We ran vdW-DF3-opt1 on Hf4Ti2Al3C3 (space group C2/c, no. 15) and found that its average DOS within approximately ±0.4 eV of the Fermi level is 0.383 states/eV per atom.
We ran PET-OMat-S (machine-learned potential) on Ti3TaGa2C2 (space group P3m1, no. 156) and found that its volume is 14.0 Å³/atom.
When GeSi15 (space group Pmm2, no. 25) is calculated with GFN1-xTB (tight binding), the calculated largest E_g near the Fermi energy is 0.447 eV and the calculated ε(lowest unoccupied) − ε(highest occupied) is 0.447 eV.
When a (11-20)-oriented HfPd4Al3 surface (space group R-3m, no. 166) (8.8 Å slab) is calculated with r2SCAN meta-GGA, the mean NN distance is 2.619 angstrom, the slab thickness between the outermost nuclei is 6.816 angstrom and the closest atom–atom distance is 2.559 angstrom.
When a (10-10)-oriented La3NiSn surface (space group P63/mmc, no. 194) (19.2 Å slab) is calculated with MACE-MPA-0 (machine-learned potential), the surface energy γ is 0.46 J m-2.
When the Ga_{Te} defect in SrTeO3 (strontium tellurite) (space group P21/c, no. 14) (1 out of 8) is calculated with r2SCAN meta-GGA, the calculated largest E_g near the Fermi energy is 2.913 eV and the calculated ε(lowest unoccupied) − ε(highest occupied) is 0.947 eV.
When ZrCuSiP (space group P4/nmm) is calculated with PET-OMat-S (machine-learned potential), the volume is 15.3 Å³/atom.
We ran DFT-LDA on YSc5AlN7 (space group Cm, no. 8) and found that its calculated ε(lowest unoccupied) − ε(highest occupied) is 0.059 eV.